First-principles data

* orthorhombic Ba<sub>2</sub>Sc<sub>2</sub>O<sub>5</sub> (barium scandium oxide) in Pbam: r2SCAN static dielectric constant ε<sub>0</sub> 17.8
* orthorhombic ZrNBr in Pmmn: r2SCAN+D4 static dielectric constant ε<sub>0</sub> 15.4
* NaHoTi2O6 in Pmn21: r2SCAN static dielectric constant ε<sub>0</sub> 83.1
* orthorhombic RbOH in Cmc2<sub>1</sub>: r2SCAN static dielectric constant ε<sub>0</sub> 8.6
* Sc16O21 in P-1: r2SCAN static dielectric constant ε<sub>0</sub> 19.1
* Ba2ZrTiO6 in P4mm: r2SCAN static dielectric constant ε<sub>0</sub> 52.7
* TiNbO3N in P-1: r2SCAN static dielectric constant ε<sub>0</sub> 30.7
* PtK₂Cl₄ in P4/mmm: r2SCAN static dielectric constant ε<sub>0</sub> 4.9
* orthorhombic KB<sub>2</sub>PO<sub>6</sub> in Pna2<sub>1</sub>: r2SCAN+rVV10 static dielectric constant ε<sub>0</sub> 5.6
* tetragonal LuNbO<sub>4</sub> (lutetium niobium oxide) in I4<sub>1</sub>/amd: HSE06 static dielectric constant ε<sub>0</sub> 15.6 [experiment: LuNbO4 (C2/c): static permittivity 17.4 (ceramic, microwave frequency (GHz))]
* K2NaAlF6 in Fm-3m: r2SCAN static dielectric constant ε<sub>0</sub> 6.1
* orthorhombic Cs<sub>2</sub>BrClF<sub>2</sub> in Cmmm: r2SCAN static dielectric constant ε<sub>0</sub> 9.8
* SrF2 in Pnma: r2SCAN static dielectric constant ε<sub>0</sub> 9.4 [experiment: SrF2 (Fm-3m): static permittivity 6.6]
* CaHg2B6O12 in P-1: HSE06 static dielectric constant ε<sub>0</sub> 5.7
* KInO2 in I-42d: r2SCAN static dielectric constant ε<sub>0</sub> 9.3
* monoclinic Ge<sub>3</sub>TeI<sub>2</sub>Br<sub>2</sub> in C2: r2SCAN+rVV10 static dielectric constant ε<sub>0</sub> 37.0
* rhombohedral LuTiNbO<sub>6</sub> (lutetium titanium niobium oxide) in R3: r2SCAN static dielectric constant ε<sub>0</sub> 19.3
* hexagonal CsLiWO<sub>4</sub> (cesium lithium tungsten oxide) in P6<sub>3</sub>: r2SCAN static dielectric constant ε<sub>0</sub> 5.6
* orthorhombic RbLu<sub>2</sub>F<sub>7</sub> (rubidium lutetium fluoride) in Cmmm: r2SCAN static dielectric constant ε<sub>0</sub> 7.9
* cubic Na<sub>2</sub>BaOsH<sub>6</sub> (sodium barium osmium hydride) in F-43m: r2SCAN static dielectric constant ε<sub>0</sub> 11.5
* beta-SrCN<sub>2</sub>: PBEsol static dielectric constant ε<sub>0</sub> 7.9
* monoclinic GaBr<sub>2</sub>O<sub>4</sub>(ClO<sub>2</sub>) in P2<sub>1</sub>: r2SCAN static dielectric constant ε<sub>0</sub> 6.1
* monoclinic KCd<sub>6</sub>(P<sub>3</sub>O<sub>10</sub>)(P<sub>2</sub>O<sub>7</sub>)<sub>2</sub> in P2<sub>1</sub>/m: r2SCAN static dielectric constant ε<sub>0</sub> 8.7
* rhombohedral KAsF<sub>6</sub> in R-3: r2SCAN static dielectric constant ε<sub>0</sub> 5.2
* MgF2 in C2/m: r2SCAN+rVV10 static dielectric constant ε<sub>0</sub> 4.1 [experiment: MgF2 (P42/mnm): static permittivity 5.1 (hundreds of MHz to tens of GHz)]
* rhombohedral CdSi(BO<sub>3</sub>)<sub>2</sub> in R-3: r2SCAN static dielectric constant ε<sub>0</sub> 8.8
* cryolite (Na<sub>3</sub>AlF<sub>6</sub>): r2SCAN static dielectric constant ε<sub>0</sub> 6.1 [experiment: static permittivity 6 (bulk value)]
* trigonal YCuZnP<sub>2</sub> (yttrium copper zinc phosphide) in P3m1: r2SCAN static dielectric constant ε<sub>0</sub> 25.0
* ScNiAs in F-43m: PBEsol static dielectric constant ε<sub>0</sub> 20.8
* NbOI2 in C2: r2SCAN static dielectric constant ε<sub>0</sub> 10.6
* LiCuZrS3 in Cmc21: r2SCAN+rVV10 static dielectric constant ε<sub>0</sub> 44.2
* monoclinic TaO<sub>2</sub>(OCN) in Pc: r2SCAN static dielectric constant ε<sub>0</sub> 67.1